[ωB97M-V/SMD//B3LYP-D4] the aqueous cleavage of the Si-H bond of Si(GeH3)(SiH3)2-H (a cluster model of SiGe) by HF2⁻, 3 further explicit waters, etchant at 1 mol/L, direct path with no adduct (remark: this method missed its lab check; the change with temperature is unreliable): Gibbs energy barrier at 80 °C (largest rise from the reactants or any minimum reached first) = 82.6 kJ/mol, log10 of the Eyring rate per bond in s⁻¹ (80 °C, 1 mol/L of etchant) = 0.6
[ωB97M-V/SMD//B3LYP-D4] F⁻ attack on a B(OH)2-NHSiH3 cluster representing SiBN with B–N bond rupture in aqueous medium, 3 added explicit waters, c(etchant) = 1 mol/L, along the associative path (remark: this method missed its lab check; the change with temperature is unreliable): Gibbs energy barrier at 80 °C (largest rise from the reactants or any minimum reached first) = 83.7 kJ/mol, log10 of the Eyring rate per bond in s⁻¹ (80 °C, 1 mol/L of etchant) = 0.5
[ωB97M-V/SMD//B3LYP-D4] aqueous cleavage of the Si-Cl bond of Si(OSiH3)3-Cl (a cluster model of SiO2 with leftover Cl) by F⁻, 3 added explicit waters, c(etchant) = 1 mol/L, along the associative path (remark: this method missed its lab check; the change with temperature is unreliable; rough, as its top isn't a saddle): Gibbs energy barrier at 80 °C (largest rise from the reactants or any minimum reached first) = 54.8 kJ/mol, log10 of the Eyring rate per bond in s⁻¹ (80 °C, 1 mol/L of etchant) = 4.8
[ωB97M-V/SMD//B3LYP-D4] hydrolytic Si–N scission by H3O⁺(aq) in SiH(NH2)2-NHSiH3 (H-rich nitride/polysilazane cluster model), 3 added explicit waters, c(etchant) = 1 mol/L, along the associative path (remark: this method missed its lab check; the change with temperature is unreliable; probably overstates the barrier, as another protonated group would leave first; another path, with a much lower barrier, may be taken instead; ωB97M-V's Si-N barriers are far below those from measured etch rates): Gibbs energy barrier at 80 °C (largest rise from the reactants or any minimum reached first) = 61.2 kJ/mol, log10 of the Eyring rate per bond in s⁻¹ (80 °C, 1 mol/L of etchant) = 3.8, Gibbs energy barrier at 160 °C (largest rise from the reactants or any minimum reached first) = 64.6 kJ/mol, log10 of the Eyring rate per bond in s⁻¹ (160 °C, 1 mol/L of etchant) = 5.2
[ωB97M-V/SMD//B3LYP-D4] cleavage of the Ge–H bond in the SiGe cluster model Ge(SiH3)F2–H by HF in aqueous solution, 3 added explicit waters, c(etchant) = 1 mol/L, along the associative path (remark: this method missed its lab check; the change with temperature is unreliable; ωB97M-V's barriers for Ge and SiGe are far above those from measured etch rates): Gibbs energy barrier at 80 °C (largest rise from the reactants or any minimum reached first) = 127.9 kJ/mol, log10 of the Eyring rate per bond in s⁻¹ (80 °C, 1 mol/L of etchant) = -6.1
[ωB97M-V/SMD//B3LYP-D4] the aqueous cleavage of the Si-O bond of Si(OSiH3)2Cl-OSiH3 (a cluster model of SiO2) by HF with H3O⁺, 3 further explicit waters, etchant at 1 mol/L, its parts already together, associative path (remark: this method missed its lab check; the change with temperature is unreliable): Gibbs energy barrier at 80 °C (largest rise from the reactants or any minimum reached first) = 81.1 kJ/mol, log10 of the Eyring rate per bond in s⁻¹ (80 °C, 1 mol/L of preassociated etchant) = 0.9
[ωB97M-V/SMD//B3LYP-D4] Si(SiH3)2(OH)-H + H2O2 reaction (aqueous Si-H oxidation, cluster model of Si), stepwise oxidative pathway, 1 M etchant, 3 added explicit waters (remark: this method missed its lab check; the change with temperature is unreliable; probably too high, as this functional overestimates saddles with a long O-O bond): Gibbs energy barrier at 80 °C (largest rise from the reactants or any minimum reached first) = 143.6 kJ/mol, log10 of the Eyring rate per bond in s⁻¹ (80 °C, 1 mol/L of etchant) = -8.4
[ωB97M-V/SMD//B3LYP-D4] Si-Ge bond oxidation in an aqueous medium with H2O2 as the oxidizing agent (SiGe represented by a SiH3-GeH3 cluster), stepwise oxidative pathway, 1 M etchant, 3 added explicit waters (remark: this method missed its lab check; the change with temperature is unreliable; ωB97M-V's barriers for Ge and SiGe are far above those from measured etch rates): Gibbs energy barrier at 80 °C (largest rise from the reactants or any minimum reached first) = 147.1 kJ/mol, log10 of the Eyring rate per bond in s⁻¹ (80 °C, 1 mol/L of etchant) = -8.9